Compound, System, Theory, Remark, Nuclear quadrupole coupling constant C_Q of ¹⁷O [MHz], Quadrupole asymmetry parameter η
InGaZnO4 in the amorphous state, "O atom (of a hydroxyl; neighbours Ga at 1.88 Å (which has 4 O), Zn at 2.06 Å (5 O); H at 0.992 Å; 0.99 Å from the defect) at interstitial H (charge +1; as a hydroxyl; nearest metals Zn at 2.3 Å, Ga at 2.4 Å, Zn at 2.8 Å, In at 3.0 Å and Ga at 3.1 Å)", DFT (r2SCAN), such values missed their lab check; a learned potential made the glass; the structure isn't a minimum in HSE06; includes a lasting rearrangement of the glass, -4.74, 0.50